Calculated properties

Crystal, Space group, Functional, Remark, ΔEf [eV per atom]
Al1 Au1 Br4, #166, PET-MAD-S 1.6 (machine-learned potential), doubtful: it includes the strain energy of another functional's geometry, -0.5